Computed values

When *MoI₂ → *MoI + *I on Mo(110) predosed with oxygen to 6.2 atoms nm⁻² (1.12 nm² cell) is calculated with harmonic transition-state theory on optB88-vdW//rev-vdW-DF2 (remark: the same calculation in rev-vdW-DF2 missed its lab check on clean surfaces' barriers; the layer rearranges into a higher form than its reference, and a lower one may exist), the log10 k_f(200 °C) in s⁻¹ is 8.3, the log10 k_f(300 °C) in s⁻¹ is 9.1, the log10 k_f(400 °C) in s⁻¹ is 9.6 and the log10 of the reverse reaction rate per site in s⁻¹ at unit coverages and 300 °C is 12.0.
We ran harmonic transition-state theory on RPBE//rev-vdW-DF2 on the reaction PhEt* → cyclo[C(CHCH3)CHCHCHCHCH]* + H* on Ru(10-11) (PhEt: ethylbenzene) and found that its log10 k_f(200 °C) in s⁻¹ is 11.6, its log10 k_f(300 °C) in s⁻¹ is 11.8, its log10 k_f(400 °C) in s⁻¹ is 12.0, its log10 of the reverse reaction rate per site in s⁻¹ at unit coverages and 300 °C is 6.7 and its log₁₀ of the surface reaction probability per collision from the gas phase at 300 °C is -1.4.
We ran harmonic transition-state theory on r2SCAN+rVV10//rev-vdW-DF2 on cleavage of hydrogen from surface-bound CH₃NCH₂, with CH₃NCH and H both staying adsorbed, on CoSi₂(111) terminated by silicon (remark: the same calculation in rev-vdW-DF2 missed its lab check on barriers) and found that its log10 k_f(200 °C) in s⁻¹ is 7.2, its log10 k_f(300 °C) in s⁻¹ is 8.5, its log10 k_f(400 °C) in s⁻¹ is 9.3, its log10 of the reverse reaction rate per site in s⁻¹ at unit coverages and 300 °C is 5.0 and its log₁₀ of the surface reaction probability per collision from the gas phase at 300 °C is 0.0.
When the reaction SiF2CH3* → SiFCH3* + F* on Si-terminated tetragonal WSi2(112) is calculated with harmonic transition-state theory on RPBE//rev-vdW-DF2 (remark: no saddle, as the path falls straight to the products), the log10 k_f(200 °C) in s⁻¹ is 6.0, the log10 k_f(300 °C) in s⁻¹ is 7.0, the log10 k_f(400 °C) in s⁻¹ is 7.8 and the log10 of the reverse reaction rate per site in s⁻¹ at unit coverages and 300 °C is 7.7.
We ran harmonic transition-state theory on r2SCAN+rVV10//rev-vdW-DF2 on scission of surface-bound CHC into surface-bound CH and a carbon adatom on Cu(111) (remark: the same calculation in rev-vdW-DF2 missed its lab check on barriers; the saddle has no imaginary mode on a rigid slab) and found that its log10 k_f(200 °C) in s⁻¹ is -17.5, its log10 k_f(300 °C) in s⁻¹ is -12.2, its log10 k_f(400 °C) in s⁻¹ is -8.5 and its log10 of the reverse reaction rate per site in s⁻¹ at unit coverages and 300 °C is 9.7.
When the reaction TiCpCl3* + H* → TiCl3* + CpH* on Si-terminated C54-TiSi2(111) is calculated with harmonic transition-state theory on optB88-vdW//rev-vdW-DF2 (remark: the same calculation in rev-vdW-DF2 missed its lab check on barriers; the path may rise further; only an estimate, as no saddle converged), the log10 of the forward rate constant in s⁻¹ at 200 °C, per site at unit coverages is -8.8, the log10 of the forward rate constant in s⁻¹ at 300 °C, per site at unit coverages is -5.0, the log10 of the forward rate constant in s⁻¹ at 400 °C, per site at unit coverages is -2.4 and the log10 of the reverse reaction rate per site in s⁻¹ at unit coverages and 300 °C is -1.4.
We ran harmonic transition-state theory on rev-vdW-DF2 on the reaction RhO(acac)* → RhO* + acac* on Rh(111) (acac: acetylacetonate) (remark: this method missed its lab check on barriers; DFT didn't follow the whole path) and found that its log10 k_f(200 °C) in s⁻¹ is -0.5, its log10 k_f(300 °C) in s⁻¹ is 2.0, its log10 k_f(400 °C) in s⁻¹ is 3.7 and its log10 of the reverse reaction rate per site in s⁻¹ at unit coverages and 300 °C is 8.4.
We ran harmonic transition-state theory on r2SCAN+rVV10//rev-vdW-DF2 on the reaction of adsorbed Co(CH₂CHCH₂) with adsorbed H to give adsorbed Co and adsorbed CH₃CHCH₂ on the Co/Si-terminated (100) surface of CoSi (remark: the same calculation in rev-vdW-DF2 missed its lab check on barriers; the energy of spin polarization is rev-vdW-DF2's; may be too high, as its change with spin is borrowed; the saddle is only one stage's, and another may be higher; DFT didn't follow the whole path; the saddle is mainly another motion than the bond's breaking; the slab's lower magnetic state isn't used) and found that its log10 of the forward rate constant in s⁻¹ at 200 °C, per site at unit coverages is -0.6, its log10 of the forward rate constant in s⁻¹ at 300 °C, per site at unit coverages is 1.8, its log10 of the forward rate constant in s⁻¹ at 400 °C, per site at unit coverages is 3.4 and its log10 of the reverse reaction rate per site in s⁻¹ at unit coverages and 300 °C is 8.6.
We ran harmonic transition-state theory on r2SCAN+rVV10//rev-vdW-DF2 on the reaction IrCl(CO)3* → IrCl(CO)2* + CO* on Si-terminated IrSi(011) (axes b < a < c) (remark: the same calculation in rev-vdW-DF2 missed its lab check on barriers; it probably has a faster way to split) and found that its log10 k_f(200 °C) in s⁻¹ is 12.4, its log10 k_f(300 °C) in s⁻¹ is 12.5, its log10 k_f(400 °C) in s⁻¹ is 12.5, its log10 of the reverse reaction rate per site in s⁻¹ at unit coverages and 300 °C is 7.0 and its log₁₀ of the surface reaction probability per collision from the gas phase at 300 °C is 0.0.
We ran harmonic transition-state theory on RPBE//rev-vdW-DF2 on CH₃C(CH₂)NC* dissociation to CH₃C(CH)NC* + H* at the (111) surface of nickel and found that its log10 k_f(200 °C) in s⁻¹ is 11.0, its log10 k_f(300 °C) in s⁻¹ is 11.5, its log10 k_f(400 °C) in s⁻¹ is 11.9 and its log10 of the reverse reaction rate per site in s⁻¹ at unit coverages and 300 °C is 7.9.
When the reaction Ir(Me-amd)(CO)2* → Ir(CH3NC(CH3)NCH2)(CO)2* + H* on Ir(111) (Me-amd: N,N'-dimethylacetamidinate) is calculated with harmonic transition-state theory on r2SCAN+rVV10//rev-vdW-DF2 (remark: the same calculation in rev-vdW-DF2 missed its lab check on barriers; the barrier may be too low, as DFT didn't follow the whole path), the log10 k_f(200 °C) in s⁻¹ is 6.9, the log10 k_f(300 °C) in s⁻¹ is 7.3, the log10 k_f(400 °C) in s⁻¹ is 7.6, the log10 of the reverse reaction rate per site in s⁻¹ at unit coverages and 300 °C is 4.3 and the log₁₀ of the surface reaction probability per collision from the gas phase at 300 °C is 0.0.
We ran harmonic transition-state theory on r2SCAN+rVV10//rev-vdW-DF2 on HCN* → CH* + N* on Al/Sc-terminated Al₃Sc(111) (remark: the same calculation in rev-vdW-DF2 missed its lab check on barriers) and found that its log10 k_f(200 °C) in s⁻¹ is 7.1, its log10 k_f(300 °C) in s⁻¹ is 8.2, its log10 k_f(400 °C) in s⁻¹ is 9.0, its log10 of the reverse reaction rate per site in s⁻¹ at unit coverages and 300 °C is 2.9 and its log₁₀ of the surface reaction probability per collision from the gas phase at 300 °C is 0.0.
We ran harmonic transition-state theory on RPBE//rev-vdW-DF2 on the reaction Al(C2H5)3F* + TiF3* → Al(C2H5)2F* + Ti(C2H5)F3* on Al-terminated Al3Ti(110) (remark: no saddle was found on the path) and found that its log10 of the forward rate constant in s⁻¹ at 200 °C, per site at unit coverages is 8.4, its log10 of the forward rate constant in s⁻¹ at 300 °C, per site at unit coverages is 9.2, its log10 of the forward rate constant in s⁻¹ at 400 °C, per site at unit coverages is 9.7 and its log10 of the reverse reaction rate per site in s⁻¹ at unit coverages and 300 °C is 6.1.
When the step in which adsorbed AlH₃ and adsorbed NiCl₂ react to give adsorbed AlH₃Cl and adsorbed NiCl on Al/Ni-terminated NiAl(110) is calculated with harmonic transition-state theory on r2SCAN+rVV10//rev-vdW-DF2 (remark: the same calculation in rev-vdW-DF2 missed its lab check on barriers; the saddle has no imaginary mode on a rigid slab; close to its periodic image, so may depend on the cell's size; the saddle is only one stage's, and another may be higher; DFT didn't follow the whole path), the log10 of the forward rate constant in s⁻¹ at 200 °C, per site at unit coverages is 12.2, the log10 of the forward rate constant in s⁻¹ at 300 °C, per site at unit coverages is 12.4, the log10 of the forward rate constant in s⁻¹ at 400 °C, per site at unit coverages is 12.6 and the log10 of the reverse reaction rate per site in s⁻¹ at unit coverages and 300 °C is 7.9.
We ran harmonic transition-state theory on rev-vdW-DF2 on the reaction Ir(CH3CH(CH2)CH3)(CO)3* + H* → Ir(CO)3* + CH3CH(CH3)CH3* on Al/Ir-terminated IrAl(110) (remark: this method missed its lab check on barriers) and found that its log10 of the forward rate constant in s⁻¹ at 200 °C, per site at unit coverages is 0.9, its log10 of the forward rate constant in s⁻¹ at 300 °C, per site at unit coverages is 3.0, its log10 of the forward rate constant in s⁻¹ at 400 °C, per site at unit coverages is 4.5 and its log10 of the reverse reaction rate per site in s⁻¹ at unit coverages and 300 °C is 1.0.
When the reaction SiN(CH3)2* + H* → HN(CH3)2* + Si* on Si-terminated TiSi(210) (axes b < c < a) is calculated with harmonic transition-state theory on optB88-vdW//rev-vdW-DF2 (remark: the same calculation in rev-vdW-DF2 missed its lab check on barriers; the saddle is only one stage's, and another may be higher; DFT didn't follow the whole path), the log10 of the forward rate constant in s⁻¹ at 200 °C, per site at unit coverages is 0.3, the log10 of the forward rate constant in s⁻¹ at 300 °C, per site at unit coverages is 2.6, the log10 of the forward rate constant in s⁻¹ at 400 °C, per site at unit coverages is 4.2 and the log10 of the reverse reaction rate per site in s⁻¹ at unit coverages and 300 °C is 3.3.
When Si₂H₆* → SiH₃SiH₂* + H* on the Si-terminated (101̄1) surface of hexagonal MoSi₂ is calculated with harmonic transition-state theory on RPBE//rev-vdW-DF2 (remark: the saddle is mainly another motion than the bond's breaking; the reactant is unbound in this method, so this means little), the log10 k_f(200 °C) in s⁻¹ is 7.8, the log10 k_f(300 °C) in s⁻¹ is 8.5 and the log10 k_f(400 °C) in s⁻¹ is 9.0.
When the reaction Si2Cl6* → SiCl2SiCl3* + Cl* on Si-terminated Mo3Si(110) is calculated with harmonic transition-state theory on r2SCAN+rVV10//rev-vdW-DF2 (remark: the same calculation in rev-vdW-DF2 missed its lab check on barriers; DFT didn't follow the whole path), the log10 k_f(200 °C) in s⁻¹ is 11.5, the log10 k_f(300 °C) in s⁻¹ is 11.6, the log10 k_f(400 °C) in s⁻¹ is 11.7, the log10 of the reverse reaction rate per site in s⁻¹ at unit coverages and 300 °C is 0.9 and the log₁₀ of the surface reaction probability per collision from the gas phase at 300 °C is -0.3.
When the formation of AlH* and N(CH₃)₃* from AlH(N(CH₃)₃)* on the (110)-oriented W surface is calculated with harmonic transition-state theory on rev-vdW-DF2 (remark: this method missed its lab check on barriers), the log10 k_f(200 °C) in s⁻¹ is 2.0, the log10 k_f(300 °C) in s⁻¹ is 3.9, the log10 k_f(400 °C) in s⁻¹ is 5.3 and the log10 of the reverse reaction rate per site in s⁻¹ at unit coverages and 300 °C is 7.7.
We ran harmonic transition-state theory on optB88-vdW//rev-vdW-DF2 on the dissociation of Ta(NH)Cl₅* into Ta(NH)Cl₄* and Cl* on N-terminated ε-TaN(101̄1) (remark: the same calculation in rev-vdW-DF2 missed its lab check on barriers) and found that its log10 k_f(200 °C) in s⁻¹ is 12.1, its log10 k_f(300 °C) in s⁻¹ is 12.2 and its log10 k_f(400 °C) in s⁻¹ is 12.2.
We ran harmonic transition-state theory on optB88-vdW//rev-vdW-DF2 on cleavage of hydrogen from surface-bound CH₃NH₂, with CH₂NH₂ and H both staying adsorbed, on TaSi₂(101̄2) terminated by silicon (remark: the same calculation in rev-vdW-DF2 missed its lab check on barriers) and found that its log10 k_f(200 °C) in s⁻¹ is -1.6, its log10 k_f(300 °C) in s⁻¹ is 0.8, its log10 k_f(400 °C) in s⁻¹ is 2.5, its log10 of the reverse reaction rate per site in s⁻¹ at unit coverages and 300 °C is -1.6 and its log₁₀ of the surface reaction probability per collision from the gas phase at 300 °C is -7.7.
We ran harmonic transition-state theory on rev-vdW-DF2 on the elementary step SiH₃OC(CH₃)(CHC(CH₃)(O))* → SiH₂OC(CH₃)(CHC(CH₃)(O))* + H* over the Co(0001) slab (remark: this method missed its lab check on barriers; a lower, chelated state may have been missed; the path may rise further; it probably has a faster way to split; only an estimate, as no saddle converged; further bonds break past the saddle) and found that its log10 k_f(200 °C) in s⁻¹ is 9.3, its log10 k_f(300 °C) in s⁻¹ is 9.8 and its log10 k_f(400 °C) in s⁻¹ is 10.1.
We ran harmonic transition-state theory on RPBE//rev-vdW-DF2 on the decomposition of NH₂* into NH* and H* over Ni/Si-terminated NiSi(010) (lattice constants ordered b < a < c) and found that its log10 k_f(200 °C) in s⁻¹ is 3.1, its log10 k_f(300 °C) in s⁻¹ is 4.9, its log10 k_f(400 °C) in s⁻¹ is 6.1 and its log10 of the reverse reaction rate per site in s⁻¹ at unit coverages and 300 °C is 2.0.
We ran harmonic transition-state theory on r2SCAN+rVV10//rev-vdW-DF2 on the reaction Hf(NH)Cl3* → HfNCl3* + H* on Hf/N-terminated HfN(100) (remark: the same calculation in rev-vdW-DF2 missed its lab check on barriers; the program warned about an electronic state) and found that its log10 k_f(200 °C) in s⁻¹ is -5.3, its log10 k_f(300 °C) in s⁻¹ is -2.1, its log10 k_f(400 °C) in s⁻¹ is 0.1 and its log10 of the reverse reaction rate per site in s⁻¹ at unit coverages and 300 °C is -1.7.